cubic spinel zinc gallium oxide was studied in MACE-MPA-0 (machine-learned potential), where its volume equals 10.8 Å3/atom.

Within DFT-PBEsol, Co6USc3Ge2 [P3m1] is found to have a volume of 13.7 Å3/atom.